Relaxed structures from a DFT study of Mn at the coincidence interface of Cu(111) with two sheets of 2H-MoS2

They can include metastable forms and reference structures, such as a clean host or a free molecule. Learned potentials proposed many of the starting structures, and made any amorphous part.

A periodic cell (Cu113MnMo24S48, net moment 4.2 μB), relaxed in r2SCAN+rVV10 with the first 31 atoms held:
186
Lattice="-10.0695 4.3602 0 1.2587 -10.9005 0 0 0 24.2559" pbc="T T T"
Cu -2.632 -4.004 0.628
Cu -3.869 -6.248 0.667
Cu -1.297 -6.196 0.668
Cu -5.198 -4.065 0.668
Cu -0.071 -3.953 0.667
Cu -3.957 -1.812 0.667
Cu -1.402 -1.752 0.668
Cu 1.121 -10.512 0.813
Cu -2.593 -8.385 0.753
Cu -0.075 -8.361 0.813
Cu -6.429 -6.229 0.761
Cu -7.684 -4.04 0.813
Cu -8.876 -1.82 0.761
Cu -6.446 -1.847 0.753
Cu -7.65 0.378 0.776
Cu -5.177 0.36 0.776
Cu -2.661 0.397 0.761
Cu -6.398 2.511 0.776
Cu -8.927 2.58 0.753
S -2.632 -4.004 22.599
S -2.005 -9.454 22.706
S -7.037 -7.277 22.706
S -3.888 -6.867 22.655
S -0.783 -6.52 22.654
S -8.926 -4.731 22.714
S -5.735 -4.347 22.654
S -7.665 -1.823 22.706
S -4.483 -1.485 22.655
S -1.378 -1.145 22.654
S -9.595 0.699 22.655
S -6.408 1.083 22.722
Cu -2.61 -6.9 2.736
Cu -3.886 -4.744 2.695
Cu -1.372 -4.722 2.693
Cu -5.155 -2.582 2.735
Cu -2.649 -2.555 2.694
Cu -0.143 -2.538 2.735
Cu -1.365 -9.085 2.809
Cu -7.683 -6.908 2.81
Cu -5.139 -6.91 2.767
Cu -0.105 -6.898 2.784
Cu -6.404 -4.753 2.787
Cu -7.669 -2.567 2.81
Cu -8.938 -0.362 2.763
Cu -6.415 -0.387 2.785
Cu -3.899 -0.386 2.765
Cu -1.398 -0.371 2.784
Cu -7.681 1.819 2.785
Cu -5.137 1.814 2.784
Cu -8.929 -4.734 2.853
Cu -3.884 -7.629 4.809
Cu -1.378 -7.629 4.825
Cu -5.14 -5.46 4.82
Cu -2.637 -5.451 4.791
Cu -0.134 -5.451 4.812
Cu -6.404 -3.294 4.827
Cu -3.893 -3.294 4.79
Cu -1.396 -3.289 4.79
Cu -7.68 -1.104 4.817
Cu -5.152 -1.122 4.807
Cu -2.646 -1.124 4.816
Cu -0.137 -1.114 4.825
Cu -8.95 1.08 4.804
Cu -6.412 1.079 4.803
Cu -3.893 1.072 4.82
Cu -7.671 3.262 4.822
Cu -0.128 -9.836 4.851
Cu -7.666 -5.469 4.855
Cu -8.935 -3.277 4.852
Cu -7.681 0.349 6.833
Cu -5.155 0.339 6.84
Cu -6.41 2.534 6.843
Cu 1.125 -10.573 6.883
Cu -2.636 -8.361 6.863
Cu -0.128 -8.375 6.876
Cu -6.406 -6.199 6.886
Cu -3.889 -6.182 6.891
Cu -1.392 -6.178 6.885
Cu -7.67 -4.022 6.885
Cu -5.15 -4.018 6.899
Cu -2.654 -4.013 6.899
Cu -0.145 -4.008 6.877
Cu -3.905 -1.854 6.888
Cu -1.4 -1.855 6.893
Cu -8.941 -1.825 6.872
Cu -6.413 -1.846 6.86
Cu -2.652 0.328 6.879
Cu -8.949 2.519 6.861
Cu -1.392 -9.114 8.897
Cu -7.679 -6.941 8.906
Cu -5.134 -6.936 8.927
Cu -0.132 -6.91 8.915
Cu -8.94 -4.761 8.898
Cu -6.407 -4.761 8.947
Cu -7.679 -2.566 8.898
Cu -8.944 -0.357 8.899
Cu -6.421 -0.387 8.855
Cu -3.929 -0.407 8.923
Cu -1.411 -0.41 8.937
Cu -7.675 1.8 8.855
Cu -5.153 1.795 8.864
Cu -2.631 -6.921 8.963
Cu -3.908 -4.751 9.002
Cu -1.402 -4.723 8.979
Cu -5.179 -2.577 8.97
Cu -2.673 -2.57 8.999
Cu -0.138 -2.562 8.958
Cu -6.42 1.061 10.84
Cu -0.138 -9.83 10.909
Cu -7.695 -5.506 10.921
Cu -8.919 -3.321 10.895
Cu -7.663 -1.095 10.879
Cu -3.934 1.049 10.898
Cu -7.654 3.232 10.899
Cu -3.877 -7.724 10.978
Cu -1.353 -7.712 10.962
Cu -5.186 -5.542 11.032
Cu -6.478 -3.331 10.994
Cu -5.231 -1.113 10.98
Cu -2.706 -1.063 11.026
Cu -0.127 -1.061 10.979
Cu -8.885 1.139 10.956
Cu -2.656 -5.507 11.052
Mn -0.091 -5.447 11.066
Cu -3.96 -3.304 11.069
Cu -1.396 -3.21 11.053
S -3.658 -8.69 13.269
S -0.532 -8.341 13.263
S -8.691 -6.559 13.264
S -5.522 -6.136 13.305
S -2.413 -5.776 13.344
S -7.4 -3.62 13.275
S -1.162 -2.933 13.346
S -9.339 -1.086 13.337
S -6.143 -0.744 13.276
S -3.006 -0.4 13.3
S -8.089 1.808 13.271
S -4.252 -3.274 13.353
Mo -6.385 1.091 14.844
Mo -1.975 -9.448 14.858
Mo -7.009 -7.261 14.859
Mo -3.866 -6.893 14.893
Mo -0.736 -6.549 14.902
Mo -8.901 -4.717 14.851
Mo -5.753 -4.349 14.902
Mo -2.604 -3.994 14.947
Mo -7.627 -1.822 14.872
Mo -4.486 -1.452 14.897
Mo -1.34 -1.094 14.896
Mo -9.538 0.739 14.903
S -3.658 -8.734 16.415
S -0.506 -8.378 16.424
S -8.675 -6.522 16.419
S -5.555 -6.179 16.442
S -7.451 -3.631 16.431
S -9.311 -1.097 16.44
S -6.179 -0.71 16.426
S -3.019 -0.347 16.44
S -8.043 1.83 16.422
S -2.401 -5.833 16.479
S -4.3 -3.255 16.479
S -1.123 -2.89 16.483
S -3.911 -6.93 19.521
S -0.729 -6.566 19.523
S -5.8 -4.372 19.523
S -2.631 -4.005 19.475
S -4.524 -1.434 19.521
S -1.364 -1.077 19.523
S -9.528 0.709 19.521
S -2.006 -9.441 19.551
S -7.047 -7.285 19.551
S -8.925 -4.732 19.565
S -7.652 -1.829 19.551
S -6.407 1.082 19.558
Mo -2.429 -5.817 21.043
Mo -4.302 -3.274 21.043
Mo -1.163 -2.923 21.043
Mo -3.686 -8.724 21.109
Mo -0.539 -8.363 21.114
Mo -8.715 -6.554 21.115
Mo -5.572 -6.182 21.087
Mo -7.452 -3.639 21.114
Mo -9.344 -1.103 21.087
Mo -6.191 -0.732 21.108
Mo -3.047 -0.369 21.087
Mo -8.087 1.801 21.109

A periodic cell (Cu113MnMo24S48, net moment 4.3 μB), relaxed in r2SCAN+rVV10 with the first 31 atoms held:
186
Lattice="-10.0695 4.3602 0 1.2587 -10.9005 0 0 0 24.2559" pbc="T T T"
Cu -2.632 -4.004 0.628
Cu -3.869 -6.248 0.667
Cu -1.297 -6.196 0.668
Cu -5.198 -4.065 0.668
Cu -0.071 -3.953 0.667
Cu -3.957 -1.812 0.667
Cu -1.402 -1.752 0.668
Cu 1.121 -10.512 0.813
Cu -2.593 -8.385 0.753
Cu -0.075 -8.361 0.813
Cu -6.429 -6.229 0.761
Cu -7.684 -4.04 0.813
Cu -8.876 -1.82 0.761
Cu -6.446 -1.847 0.753
Cu -7.65 0.378 0.776
Cu -5.177 0.36 0.776
Cu -2.661 0.397 0.761
Cu -6.398 2.511 0.776
Cu -8.927 2.58 0.753
S -2.632 -4.004 22.599
S -2.005 -9.454 22.706
S -7.037 -7.277 22.706
S -3.888 -6.867 22.655
S -0.783 -6.52 22.654
S -8.926 -4.731 22.714
S -5.735 -4.347 22.654
S -7.665 -1.823 22.706
S -4.483 -1.485 22.655
S -1.378 -1.145 22.654
S -9.595 0.699 22.655
S -6.408 1.083 22.722
Cu -2.607 -6.9 2.736
Cu -3.883 -4.744 2.695
Cu -1.369 -4.722 2.695
Cu -5.15 -2.582 2.735
Cu -2.644 -2.555 2.694
Cu -0.139 -2.537 2.736
Cu -1.362 -9.084 2.809
Cu -7.68 -6.907 2.81
Cu -5.135 -6.91 2.765
Cu -0.101 -6.897 2.786
Cu -6.401 -4.752 2.785
Cu -7.665 -2.567 2.81
Cu -8.935 -0.361 2.765
Cu -6.411 -0.387 2.784
Cu -3.896 -0.386 2.764
Cu -1.394 -0.368 2.786
Cu -7.679 1.819 2.785
Cu -5.134 1.813 2.785
Cu -8.926 -4.732 2.853
Cu -3.879 -7.63 4.807
Cu -1.372 -7.627 4.827
Cu -5.135 -5.46 4.814
Cu -2.629 -5.451 4.794
Cu -0.127 -5.45 4.817
Cu -6.396 -3.294 4.825
Cu -3.881 -3.296 4.792
Cu -1.386 -3.289 4.793
Cu -7.671 -1.103 4.816
Cu -5.143 -1.122 4.805
Cu -2.638 -1.124 4.813
Cu -0.13 -1.111 4.826
Cu -8.944 1.08 4.809
Cu -6.408 1.077 4.805
Cu -3.887 1.072 4.818
Cu -7.666 3.262 4.82
Cu -0.121 -9.83 4.854
Cu -7.66 -5.466 4.853
Cu -8.928 -3.274 4.854
Cu -7.672 0.347 6.841
Cu -5.144 0.338 6.838
Cu -6.406 2.533 6.842
Cu 1.134 -10.565 6.883
Cu -2.629 -8.362 6.858
Cu -0.118 -8.364 6.884
Cu -6.401 -6.195 6.878
Cu -3.883 -6.183 6.881
Cu -1.38 -6.177 6.894
Cu -7.66 -4.016 6.883
Cu -5.134 -4.019 6.892
Cu -2.633 -4.019 6.913
Cu -0.132 -4.01 6.891
Cu -3.888 -1.858 6.883
Cu -1.388 -1.855 6.892
Cu -8.928 -1.818 6.875
Cu -6.398 -1.844 6.856
Cu -2.64 0.33 6.874
Cu -8.941 2.521 6.862
Cu -1.382 -9.103 8.899
Cu -7.673 -6.935 8.902
Cu -5.134 -6.931 8.912
Cu -0.11 -6.898 8.933
Cu -6.393 -4.756 8.936
Cu -8.93 -4.747 8.901
Cu -7.656 -2.556 8.894
Cu -8.924 -0.353 8.917
Cu -6.405 -0.388 8.859
Cu -3.91 -0.413 8.908
Cu -1.398 -0.41 8.928
Cu -7.67 1.8 8.863
Cu -5.146 1.794 8.858
Cu -2.626 -6.921 8.957
Cu -3.889 -4.755 8.998
Cu -1.371 -4.737 9.009
Cu -5.156 -2.579 8.959
Cu -2.65 -2.579 9.006
Cu -0.127 -2.56 8.965
Cu -6.413 1.063 10.841
Cu -0.108 -9.85 10.898
Cu -7.676 -5.494 10.912
Cu -8.873 -3.296 10.903
Cu -7.656 -1.091 10.893
Cu -3.923 1.032 10.878
Cu -7.661 3.237 10.893
Cu -3.898 -7.721 10.951
Cu -5.164 -5.542 11.022
Cu -0.029 -5.414 11.02
Cu -6.442 -3.33 10.978
Cu -5.227 -1.114 10.968
Cu -2.694 -1.079 11.02
Cu -0.117 -1.07 10.98
Cu -8.877 1.134 10.976
Mn -1.322 -7.663 11.079
Cu -2.624 -5.467 11.056
Cu -3.945 -3.297 11.064
Cu -1.363 -3.239 11.069
S -3.694 -8.707 13.269
S -0.562 -8.373 13.3
S -5.558 -6.16 13.297
S -2.452 -5.802 13.346
S -7.449 -3.641 13.261
S -4.288 -3.291 13.345
S -1.197 -2.951 13.349
S -9.406 -1.105 13.303
S -6.189 -0.762 13.268
S -3.047 -0.418 13.303
S -8.128 1.78 13.269
S -9.99 4.314 13.263
Mo -6.421 1.073 14.842
Mo -7.049 -7.283 14.855
Mo -3.905 -6.916 14.895
Mo -0.768 -6.553 14.907
Mo -8.925 -4.748 14.855
Mo -5.792 -4.366 14.892
Mo -2.646 -4.015 14.944
Mo -7.688 -1.836 14.857
Mo -4.526 -1.474 14.893
Mo -1.379 -1.111 14.898
Mo -9.574 0.703 14.896
Mo -3.285 1.423 14.87
S -0.541 -8.399 16.423
S -8.709 -6.548 16.423
S -5.597 -6.195 16.436
S -7.486 -3.643 16.423
S -9.348 -1.116 16.445
S -6.226 -0.734 16.414
S -3.061 -0.375 16.446
S -8.083 1.806 16.416
S -4.963 2.147 16.424
S -2.442 -5.849 16.481
S -4.342 -3.277 16.474
S -1.159 -2.915 16.476
S -3.912 -6.93 19.521
S -0.731 -6.567 19.523
S -5.801 -4.372 19.523
S -2.632 -4.005 19.474
S -4.526 -1.435 19.521
S -1.365 -1.078 19.523
S -9.529 0.709 19.521
S -2.007 -9.442 19.551
S -7.048 -7.286 19.551
S -8.926 -4.732 19.565
S -7.653 -1.829 19.551
S -6.409 1.081 19.557
Mo -2.43 -5.818 21.043
Mo -4.303 -3.274 21.043
Mo -1.164 -2.923 21.043
Mo -3.687 -8.724 21.108
Mo -0.539 -8.363 21.114
Mo -8.716 -6.554 21.114
Mo -5.573 -6.183 21.087
Mo -7.452 -3.639 21.114
Mo -9.345 -1.103 21.087
Mo -6.192 -0.732 21.109
Mo -3.048 -0.369 21.087
Mo -8.088 1.801 21.109

A slab (Cu113MnMo24S48, net moment 4.3 μB), relaxed in r2SCAN+rVV10 with the first 31 atoms held:
186
Lattice="-10.0695 4.3602 0 1.2587 -10.9005 0 0 0 34.94" pbc="T T F"
S -2.632 -4.004 15.807
S -2.005 -9.453 15.914
S -7.037 -7.276 15.914
S -3.888 -6.866 15.863
S -0.783 -6.52 15.862
S -8.925 -4.73 15.922
S -5.735 -4.347 15.862
S -7.665 -1.822 15.914
S -4.483 -1.485 15.863
S -1.377 -1.145 15.862
S -9.595 0.7 15.863
S -6.408 1.083 15.93
Cu -3.868 -6.247 18.131
Cu -1.297 -6.195 18.132
Cu -5.197 -4.064 18.132
Cu -2.632 -4.004 18.092
Cu -0.071 -3.953 18.131
Cu -3.956 -1.811 18.131
Cu -1.401 -1.752 18.132
Cu -2.593 -8.385 18.217
Cu -6.429 -6.229 18.224
Cu -8.876 -1.819 18.224
Cu -6.445 -1.847 18.217
Cu -7.65 0.378 18.24
Cu -5.176 0.36 18.24
Cu -2.66 0.397 18.224
Cu -6.398 2.511 18.24
Cu -8.927 2.581 18.217
Cu 1.121 -10.511 18.276
Cu -0.075 -8.361 18.276
Cu -7.684 -4.04 18.276
S -3.687 -8.725 6.513
S -0.54 -8.362 6.513
S -8.722 -6.546 6.513
S -5.575 -6.182 6.513
S -2.428 -5.819 6.514
S -7.463 -3.639 6.513
S -4.316 -3.275 6.514
S -1.17 -2.912 6.514
S -9.351 -1.095 6.513
S -6.204 -0.732 6.513
S -3.058 -0.369 6.513
S -8.093 1.811 6.513
Mo -2.009 -9.452 8.07
Mo -7.044 -7.272 8.07
Mo -3.897 -6.909 8.071
Mo -0.75 -6.546 8.07
Mo -8.932 -4.729 8.07
Mo -5.785 -4.365 8.071
Mo -2.638 -4.002 8.072
Mo -7.673 -1.822 8.07
Mo -4.526 -1.458 8.071
Mo -1.379 -1.095 8.07
Mo -9.561 0.721 8.071
Mo -6.414 1.085 8.07
S -3.687 -8.726 9.628
S -0.54 -8.363 9.628
S -8.721 -6.545 9.628
S -5.576 -6.182 9.629
S -2.428 -5.82 9.629
S -7.464 -3.639 9.628
S -4.317 -3.275 9.629
S -1.169 -2.911 9.629
S -9.351 -1.096 9.628
S -6.205 -0.732 9.628
S -3.057 -0.368 9.628
S -8.092 1.812 9.628
S -3.911 -6.929 12.729
S -0.731 -6.565 12.731
S -5.801 -4.371 12.731
S -2.632 -4.004 12.682
S -4.525 -1.435 12.729
S -1.365 -1.077 12.731
S -9.53 0.71 12.729
S -2.007 -9.441 12.759
S -7.048 -7.284 12.76
S -8.926 -4.731 12.772
S -7.653 -1.828 12.759
S -6.409 1.083 12.766
Mo -3.687 -8.723 14.317
Mo -0.538 -8.362 14.322
Mo -8.716 -6.553 14.322
Mo -5.573 -6.182 14.295
Mo -2.429 -5.817 14.251
Mo -7.453 -3.638 14.322
Mo -4.303 -3.273 14.251
Mo -1.163 -2.923 14.251
Mo -9.345 -1.102 14.294
Mo -6.191 -0.732 14.316
Mo -3.047 -0.369 14.294
Mo -8.088 1.802 14.316
Cu -5.134 -6.909 20.229
Cu -2.608 -6.903 20.197
Cu -6.402 -4.747 20.249
Cu -3.884 -4.741 20.152
Cu -1.37 -4.72 20.152
Cu -5.155 -2.577 20.197
Cu -2.645 -2.553 20.153
Cu -0.134 -2.532 20.195
Cu -8.938 -0.357 20.23
Cu -3.898 -0.387 20.23
Cu -5.136 1.808 20.25
Cu -1.365 -9.089 20.277
Cu -7.675 -6.903 20.277
Cu -0.106 -6.898 20.25
Cu -8.926 -4.731 20.319
Cu -7.673 -2.56 20.273
Cu -6.415 -0.384 20.254
Cu -1.392 -0.369 20.25
Cu -7.676 1.822 20.253
Cu -2.631 -5.455 22.239
Cu -3.889 -3.289 22.239
Cu -1.379 -3.279 22.233
Cu -0.12 -9.834 22.32
Cu -3.88 -7.645 22.27
Cu -1.379 -7.638 22.292
Cu -7.657 -5.458 22.322
Cu -5.135 -5.458 22.271
Cu -0.132 -5.449 22.273
Cu -8.938 -3.272 22.32
Cu -6.412 -3.279 22.283
Cu -7.683 -1.095 22.292
Cu -5.154 -1.118 22.278
Cu -2.639 -1.122 22.274
Cu -0.118 -1.105 22.29
Cu -8.937 1.088 22.276
Cu -6.41 1.077 22.287
Cu -3.893 1.061 22.292
Cu -7.655 3.267 22.294
Cu -2.634 -8.388 24.34
Cu -3.886 -6.206 24.319
Cu -1.386 -6.19 24.339
Cu -5.159 -4.006 24.322
Cu -2.626 -4.01 24.308
Cu -0.12 -4.006 24.328
Cu -8.942 -1.823 24.348
Cu -6.423 -1.83 24.34
Cu -3.896 -1.848 24.335
Cu -1.372 -1.837 24.331
Cu -5.156 0.334 24.339
Cu -2.639 0.329 24.347
Cu -7.675 0.352 24.337
Cu -8.921 2.532 24.341
Cu -6.404 2.521 24.338
Cu 1.147 -10.556 24.356
Cu -0.125 -8.377 24.356
Cu -6.396 -6.189 24.354
Cu -7.676 -4.007 24.356
Cu -1.378 -9.122 26.395
Cu -2.618 -6.951 26.393
Cu -7.673 -6.925 26.397
Cu -5.163 -6.95 26.397
Cu -0.118 -6.93 26.394
Cu -8.941 -4.742 26.4
Cu -6.439 -4.747 26.401
Mn -3.893 -4.744 26.432
Cu -1.35 -4.745 26.387
Cu -7.677 -2.558 26.396
Cu -0.115 -2.563 26.385
Cu -5.171 -2.54 26.393
Cu -2.627 -2.54 26.387
Cu -8.922 -0.384 26.389
Cu -6.418 -0.372 26.39
Cu -3.897 -0.384 26.392
Cu -1.369 -0.381 26.392
Cu -7.679 1.79 26.39
Cu -5.155 1.788 26.391
Cu -0.122 -9.834 28.44
Cu -1.372 -7.659 28.435
Cu -3.897 -7.647 28.429
Cu -7.682 -5.477 28.439
Cu -0.112 -5.475 28.431
Cu -8.929 -3.294 28.438
Cu -6.41 -3.292 28.431
Cu -1.386 -3.295 28.421
Cu -7.672 -1.111 28.433
Cu -5.161 -1.099 28.434
Cu -2.641 -1.103 28.431
Cu -0.127 -1.116 28.433
Cu -8.936 1.068 28.43
Cu -6.417 1.073 28.432
Cu -3.9 1.072 28.434
Cu -7.682 3.242 28.436
Cu -5.169 -5.48 28.491
Cu -2.623 -5.481 28.489
Cu -3.899 -3.274 28.489

A slab (Cu113MnMo24S48, net moment 4.5 μB), relaxed in r2SCAN+rVV10 with the first 31 atoms held:
186
Lattice="-10.0695 4.3602 0 1.2587 -10.9005 0 0 0 34.94" pbc="T T F"
S -2.632 -4.004 15.807
S -2.005 -9.453 15.914
S -7.037 -7.276 15.914
S -3.888 -6.866 15.863
S -0.783 -6.52 15.862
S -8.925 -4.73 15.922
S -5.735 -4.347 15.862
S -7.665 -1.822 15.914
S -4.483 -1.485 15.863
S -1.377 -1.145 15.862
S -9.595 0.7 15.863
S -6.408 1.083 15.93
Cu -3.868 -6.247 18.131
Cu -1.297 -6.195 18.132
Cu -5.197 -4.064 18.132
Cu -2.632 -4.004 18.092
Cu -0.071 -3.953 18.131
Cu -3.956 -1.811 18.131
Cu -1.401 -1.752 18.132
Cu -2.593 -8.385 18.217
Cu -6.429 -6.229 18.224
Cu -8.876 -1.819 18.224
Cu -6.445 -1.847 18.217
Cu -7.65 0.378 18.24
Cu -5.176 0.36 18.24
Cu -2.66 0.397 18.224
Cu -6.398 2.511 18.24
Cu -8.927 2.581 18.217
Cu 1.121 -10.511 18.276
Cu -0.075 -8.361 18.276
Cu -7.684 -4.04 18.276
S -3.678 -8.729 6.51
S -0.532 -8.366 6.51
S -8.713 -6.549 6.51
S -5.566 -6.185 6.51
S -2.42 -5.822 6.511
S -7.454 -3.642 6.51
S -4.308 -3.279 6.511
S -1.161 -2.916 6.511
S -9.343 -1.099 6.51
S -6.196 -0.735 6.51
S -3.049 -0.372 6.51
S -8.084 1.808 6.51
Mo -2 -9.456 8.067
Mo -7.035 -7.276 8.067
Mo -3.889 -6.913 8.067
Mo -0.742 -6.549 8.067
Mo -8.923 -4.732 8.067
Mo -5.777 -4.369 8.067
Mo -2.63 -4.006 8.068
Mo -7.664 -1.825 8.067
Mo -4.518 -1.462 8.067
Mo -1.371 -1.098 8.067
Mo -9.552 0.718 8.067
Mo -6.406 1.081 8.066
S -3.679 -8.73 9.625
S -0.532 -8.366 9.625
S -8.713 -6.548 9.625
S -5.567 -6.186 9.625
S -2.42 -5.823 9.625
S -7.455 -3.642 9.625
S -4.309 -3.278 9.625
S -1.16 -2.915 9.625
S -9.342 -1.099 9.625
S -6.196 -0.735 9.625
S -3.049 -0.372 9.625
S -8.083 1.808 9.625
S -3.911 -6.929 12.729
S -0.73 -6.565 12.731
S -5.8 -4.371 12.731
S -2.632 -4.005 12.682
S -4.525 -1.435 12.729
S -1.365 -1.077 12.731
S -9.53 0.71 12.729
S -2.006 -9.441 12.759
S -7.047 -7.285 12.759
S -8.925 -4.731 12.773
S -7.653 -1.828 12.759
S -6.408 1.082 12.766
Mo -3.686 -8.723 14.316
Mo -0.538 -8.362 14.322
Mo -8.715 -6.553 14.322
Mo -5.572 -6.182 14.295
Mo -2.429 -5.816 14.251
Mo -7.452 -3.638 14.322
Mo -4.302 -3.274 14.251
Mo -1.163 -2.923 14.251
Mo -9.345 -1.102 14.295
Mo -6.191 -0.732 14.316
Mo -3.047 -0.369 14.295
Mo -8.087 1.802 14.316
Cu -5.134 -6.909 20.228
Cu -2.608 -6.904 20.197
Cu -0.106 -6.899 20.25
Cu -6.403 -4.748 20.249
Cu -3.885 -4.742 20.152
Cu -1.37 -4.721 20.152
Cu -5.155 -2.577 20.196
Cu -2.645 -2.553 20.152
Cu -0.136 -2.534 20.197
Cu -8.937 -0.358 20.228
Cu -3.898 -0.387 20.229
Cu -1.392 -0.369 20.25
Cu -1.364 -9.09 20.276
Cu -7.676 -6.903 20.276
Cu -8.927 -4.732 20.319
Cu -7.671 -2.562 20.276
Cu -6.416 -0.384 20.252
Cu -7.676 1.821 20.252
Cu -5.136 1.809 20.252
Cu -2.631 -5.456 22.237
Cu -3.89 -3.289 22.237
Cu -1.384 -3.284 22.236
Cu -0.121 -9.834 22.323
Cu -3.881 -7.639 22.274
Cu -1.378 -7.64 22.291
Cu -7.66 -5.46 22.32
Cu -5.136 -5.459 22.269
Cu -0.13 -5.45 22.269
Cu -8.937 -3.275 22.321
Cu -6.407 -3.283 22.287
Cu -7.682 -1.095 22.291
Cu -5.156 -1.116 22.274
Cu -2.639 -1.12 22.272
Cu -0.121 -1.105 22.291
Cu -8.938 1.087 22.274
Cu -6.411 1.077 22.285
Cu -3.893 1.063 22.293
Cu -7.658 3.264 22.291
Cu -2.636 -8.384 24.338
Cu -6.402 -6.192 24.344
Cu -3.889 -6.194 24.322
Cu -1.382 -6.194 24.328
Cu -5.149 -4.012 24.326
Cu -2.637 -4.017 24.31
Cu -0.125 -4.011 24.324
Cu -8.939 -1.827 24.346
Cu -6.418 -1.833 24.336
Cu -3.898 -1.843 24.325
Cu -1.378 -1.842 24.329
Cu -5.157 0.338 24.337
Cu -7.676 0.351 24.336
Cu -8.926 2.529 24.338
Cu -6.407 2.527 24.334
Cu 1.143 -10.558 24.361
Cu -0.124 -8.38 24.361
Cu -7.672 -4.01 24.354
Cu -2.639 0.331 24.352
Cu -1.378 -9.115 26.409
Cu -7.67 -6.925 26.392
Cu -5.153 -6.924 26.383
Cu -2.641 -6.93 26.374
Cu -0.123 -6.928 26.389
Cu -8.937 -4.749 26.414
Cu -6.411 -4.741 26.381
Cu -3.896 -4.747 26.37
Cu -1.383 -4.749 26.372
Cu -7.673 -2.56 26.386
Cu -5.155 -2.565 26.379
Cu -2.638 -2.571 26.368
Cu -0.121 -2.57 26.375
Cu -8.936 -0.383 26.384
Cu -6.417 -0.385 26.386
Cu -3.9 -0.39 26.386
Cu -1.38 -0.386 26.405
Cu -7.673 1.798 26.386
Cu -5.16 1.793 26.381
Cu -3.901 -7.652 28.421
Cu -1.401 -7.619 28.423
Cu -7.635 -5.475 28.428
Cu -5.143 -5.477 28.42
Cu -2.645 -5.461 28.415
Cu -0.126 -5.465 28.424
Cu -8.918 -3.258 28.428
Cu -6.413 -3.292 28.423
Cu -3.91 -3.304 28.415
Cu -1.385 -3.297 28.414
Cu -7.67 -1.102 28.426
Cu -5.167 -1.117 28.427
Cu -2.665 -1.148 28.419
Cu -0.103 -1.148 28.423
Cu -8.932 1.056 28.423
Cu -6.43 1.07 28.425
Cu -3.941 1.062 28.425
Cu -7.668 3.243 28.428
Mn -0.125 -9.836 28.668
